First-principles data

When Mg2CdZn2O5 [R-3m] (+1.5% uniaxial strain along [1-100], other dimensions held) is calculated with HSE, the theoretical energy band gap is 3.08 eV.

When Mn2IrIn intermetallic [F-43m, No. 216] is calculated with PET-OMat-S (machine-learned potential) (remark: not the ground state), the mean atomic volume is 15.6 Å3/atom.